monoclinic HfO<sub>2</sub>, La–C defect pair (La<sub>Hf</sub>–C<sub>O</sub>), charge +2, spin 1/2, on the O site with 3 Hf at a mean 2.08 Å, about C1 symmetry, nucleus: Hf with 7 O at 2.04 to 2.26 Å and 1 C at 2.47 Å, 2.47 Å from the atom with the most spin / PBEsol on HSE06 geometries (remark: the isotropic part lacks core polarization) / isotropic component of the ¹⁷⁷Hf hyperfine tensor -2.76 MHz / dipolar ¹⁷⁷Hf hyperfine coupling constant T (A∥ = a<sub>iso</sub> + 2T) 1.90 MHz